Calculated properties

r2SCAN gives cubic Mo [Im3̄m] (triaxial tension, σ1 = σ2 = σ3) (remark: past the first instability in r2SCAN) a smallest molybdenum–molybdenum separation at maximum stress between atoms that were neighbours at zero strain of 3.17 angstrom and a maximum Mo-Mo distance at maximum stress among pairs that are neighbors at zero strain of 3.66 angstrom.